compound; symmetry; system; method; remark; result
the reaction CH3OH* + Cl* → CH3O* + HCl* on Ir(111); -; -; optB88-vdW//rev-vdW-DF2; the same calculation in rev-vdW-DF2 missed its lab check; activation barrier from the separately adsorbed reactants 1.31 eV
O vacancy near the amorphous Al2O3/amorphous SiO2 interface; -; 1.2 Å into the amorphous Al2O3 from interface 1, at a site bonded to 3 Al; hybrid DFT (HSE06); "one site in one model; a nearby site is lower; a lower state of another sort isn't counted; includes a wider rearrangement of the stack; a lower structure may be missing; this method missed its lab check"; "transition level above valence band of amorphous Al2O3 (+2/0) 3.61 eV; transition level below conduction band of amorphous Al2O3 (+2/0) 1.83 eV; transition level above valence band of amorphous SiO2 (+2/0) 4.13 eV; transition level below conduction band of amorphous SiO2 (+2/0) 3.34 eV"
β-MoB; Cmcm; (011) top surface, current in that plane and perpendicular to [100], single crystal with fully diffuse surfaces; r2SCAN + a Boltzmann size-effect model; "not checked against measurements; its bulk resistivity comes from a calculation that missed its lab check"; "thin-film resistivity at 295 K (5 nm thick) 20.2 μΩ cm; thin-film resistivity at 295 K (10 nm thick) 16.2 μΩ cm; thin-film resistivity at 295 K (20 nm thick) 14.1 μΩ cm"
amorphous multicomponent oxide with In, Ga and Zn cations in a mole ratio of 3:1:2; -; "O atom (bonded to 1 In, 1 Ga and 1 Zn; 2.58 Å from the defect) at an O vacancy holding one H (charge +1; as H on metal; the missing O was bonded to 3 In and 1 Ga; nearest metals In at 2.0 Å, In at 2.2 Å, In at 2.3 Å, Ga at 2.8 Å and Zn at 3.2 Å)"; DFT (r2SCAN); "not checked against measurements; a learned potential made the glass; without the cell's charged background, about 0.2 eV higher per unit of positive charge; with the core hole its sign may differ"; "initial-state O 1s binding-energy shift (relative to its element's mean in the defect-free film) -0.05 eV; initial-state O 1s binding-energy shift (relative to the same atom without the defect) 0.23 eV"
the gas-phase reaction Ta2Cl10 → 2 TaCl5; -; -; PBE0-D3(BJ); not checked against measurements; "dissociation enthalpy at 298 K 58.1 kJ/mol; reaction entropy at 298 K and 1 bar 186 J/(mol K)"
NH2/OH/NH-terminated a-Si2N2O (1.7, 3.4 and 3.4 groups/nm², respectively); -; etch step (*NH)2(*O)SiF + HF(g) + H2O(g) → (*NH)(*O)SiF2 + *NH2 + H2O(g) (HF breaking the Si-N back bond, with H2O as the proton's relay), at the Si that starts bonded to F at 1.59, O at 1.64, N at 1.69 and N at 1.71 Å, whose 1.71 Å bond breaks, 1.18 nm² cell; HSE06-D3(BJ)//r2SCAN+rVV10; "its edge-sharing tetrahedra may be unusually reactive; one patch of a glass that a learned potential made; one site of one small amorphous model; the surface is metastable, as it has a lower form"; "calculated gap of the thin slab with its surface states (after the step, with any gaseous product gone) 5.14 eV; highest occupied level of the slab (after the step, with any gaseous product gone, relative to vacuum) -6.17 eV; lowest unoccupied level of the slab (after the step, with any gaseous product gone, relative to vacuum) -1.03 eV"
Sc5Re2C7; No. 65; r2SCAN structure, axes c < a < b; r2SCAN + spin-orbit coupling; -; "product ρλ of resistivity and mean free path (constant mean free path, along a) 17.0 ×10⁻¹⁶ Ω m²; product ρλ of resistivity and mean free path (constant mean free path, along b) 149 ×10⁻¹⁶ Ω m²; product ρλ of resistivity and mean free path (constant mean free path, along c) 25.5 ×10⁻¹⁶ Ω m²; product ρλ of resistivity and mean free path (constant mean free path, from the conductivity's mean over directions) 28.6 ×10⁻¹⁶ Ω m²"
the reaction cyclo[C(CHCH)CCHCHCHCH]* + O* → cyclo[C(CHCH)CCCHCHCH]* + OH* on Mo(321); -; -; optB88-vdW//rev-vdW-DF2; the same calculation in rev-vdW-DF2 missed its lab check; activation barrier from the separately adsorbed reactants 1.06 eV
Ni3Al; No. 221; H_i, most stable site, H next to 6 Ni; DFT (r2SCAN); "run without spin, though r2SCAN would give the crystal moments; rough, from a coarse k-mesh"; relaxation volume 2.0 Å³
AlMe2Cl adsorbed on Ge(111) with one H on each top Ge atom; -; coverage 0.80 per nm², intact; r2SCAN+rVV10; -; "net Bader charge on the adsorbate 0.00 e; vacuum level shift on adsorption 0.41 eV"
an isolated pair of neutral Sc and Nb atoms; -; lowest electronic state found, spin-unrestricted; scalar-relativistic LDA; unlike r2SCAN's; net number of unpaired spins (1.8 Å apart) 2
non-crystalline Al2O3 with 7.2 surface OH groups per square nanometer; -; "Mo(CO)6 adsorbed on a full inhibitor layer of butylamine (bound by BuNH2 + OH* → C4H10N* + H2O; 3.6 per nm²), less one molecule per cell,, 1.11 nm² cell"; ωB97M-V//r2SCAN+rVV10; "not checked against measurements; one patch of a glass that a learned potential made; the slab has a lower form"; molecular adsorption energy (negative if bound) -0.74 eV
amorphous multicomponent oxide with In, Ga and Zn cations in a mole ratio of 1:1:2; -; O atom (neighbours Ga at 1.80 Å (which has 4 O), Zn at 1.91 Å (4 O), Zn at 1.95 Å (4 O)), defect-free, quenched sample 2, 1 eV broadening, energy scale calibrated to ZnO's measured peak; r2SCAN with a full core hole; "not checked against measurements; a learned potential made the glass"; peak cross-section of the O K-edge absorption (the only peak) 0.95 Mb
gaseous GaMe(iBu)⁻; -; anion of: isobutyl(methyl)gallium; ωB97M-V//ωB97X-D3(BJ); -; ground-state spin multiplicity 1
amorphous In-Ga-Zn oxide (In:Ga:Zn = 10:1:1); -; -; DD-RSH-CAM (Thomas-Fermi range); "a learned potential made the glass; this method's gaps are too wide, to judge by measurements; larger cells give narrower gaps"; calculated gap with tail states 3.49 eV
hexafluorobutadiene adsorbed on bare Ti(0001); -; coverage 0.84 per nm², intact; r2SCAN+rVV10; "the slab's magnetism is unchecked; the slab's magnetism is probably much exaggerated; at best metastable, as a reacted form is lower in r2SCAN+rVV10; some Bader basins are ill defined"; net Bader charge on the adsorbate -0.18 e
Si2Cl6/α-quartz SiO2(0001) (bare, Si–O–Si-terminated); -; coverage 0.70 per nm², intact; r2SCAN+rVV10; not checked against measurements; adsorption energy (negative if bound) -0.42 eV
amorphous oxide of Ga and Zn in the atomic ratio 2:1; -; "O atom (of a hydroxyl; neighbours Ga at 1.85 Å (which has 4 O), Ga at 1.97 Å (4 O); H at 0.984 Å; 0.98 Å from the defect) at interstitial H (charge -1; as a hydroxyl; nearest metals Ga at 2.5 Å, Ga at 2.5 Å, Zn at 2.9 Å, Ga at 3.0 Å and Ga at 3.2 Å)"; HSE06 on r2SCAN geometries; "such values missed their lab check; a learned potential made the glass; metals trap two of the electrons, and in HSE06 such forms are almost never as stable as charge +1; includes a lasting rearrangement of the glass"; "quadrupole coupling C_Q of ¹⁷O 7.11 MHz; field-gradient asymmetry η 0.72"
ruthenium interstitial in amorphous Al3O3N; -; charge +3, mean over cells' lowest sites; DFT (r2SCAN); "this method missed its lab check; a learned potential made the glass"; distance from Ru to its nearest atom 1.92 Å
C2H5(ads) on Ru(0001); -; 1.02 nm² cell; optB88-vdW//rev-vdW-DF2; -; "mean formation energy per adsorbate (1.0 per nm², against CH4(g) and H2(g)) 0.83 eV; mean formation energy per adsorbate (2.9 per nm², against CH4(g) and H2(g)) 0.86 eV; mean formation energy per adsorbate (3.9 per nm², against CH4(g) and H2(g)) 0.87 eV; mean formation energy per adsorbate (4.9 per nm², against CH4(g) and H2(g)) 0.92 eV; mean formation energy per adsorbate (5.9 per nm², against CH4(g) and H2(g)) 0.95 eV; mean formation energy per adsorbate (6.9 per nm², against CH4(g) and H2(g)) 1.05 eV"
LaOs4B4; No. 86; r2SCAN structure; LAK + Boltzmann transport with a constant mean free path; the same calculation in r2SCAN missed its lab check; "apparent carrier density from the size of the mean Hall coefficient at 295 K 1.58 ×10²² cm⁻³; Hall mobility at 295 K per nm of mean free path 1.93 cm²/(V s)"
Ba-substituted perovskite SrTiO3 (1 Ba on Sr sites per 4 formula units); -; (001) film clamped to the lattice of LaNiO3, space group Cmm2, pseudocubic axes a ≤ b, single domain at 0 K and fixed strain; DFT (PBEsol); "the same calculation in r2SCAN+rVV10 missed its lab check; for one orientation of the dopants; the cell is polar, so this may be a frozen ferroelectric's response; omits the quantum motion that keeps real SrTiO3 non-polar"; "permittivity between fields of ±1 MV/cm (normal to the film) 35.1; polarization induced by 1 MV/cm (normal to the film, in the stiffer sense) 2.97 μC/cm²; energy density stored at 1 MV/cm (normal to the film, in the stiffer sense) 1.49 J/cm³"
gaseous Rh(acac)2⁻; -; singlet, anion of: bis(acetylacetonato)rhodium; ωB97X-D3(BJ); -; zero-point energy 6.158 eV
Al3Hf; No. 139; Va_Al, the 2b Al site, D022 structure; PBEsol + defect scattering theory; not checked against measurements; residual resistivity in the dilute limit (averaged over directions) 15.6 μΩ cm per at.%